First-principles data

| Formula | Symmetry | Functional | Result | experimental value |
|---|---|---|---|---|
| NiCoF6 | P-31c, no. 163 | r2SCAN+U | maximum local magnetic moment 1.72 μ_B; saturation magnetization 0.41 T; E(lowest non-FM order) − E(FM) 5.5 meV per magnetic atom | - |
| orthorhombic red lead | - | r2SCAN+rVV10 | crystallographic density D_x 8.99 g/cm^3; decomposition energy (negative if stable) -12 meV/atom; cohesive energy 4.16 eV per atom | Pb3O4 (minium, P42/mbc): density 8.92 g/cm³; Pb3O4 (tetragonal, P42/mbc): cohesive energy 3.3927 eV per atom (0 K) |
| Mn2CrO6 | P2_1/c, no. 14 | r2SCAN+U | magnetic moment 0.00 Bohr magnetons per atom | - |
| BiSbS2F2 | P21 | r2SCAN+D4 | E_f -1.28 eV per atom | - |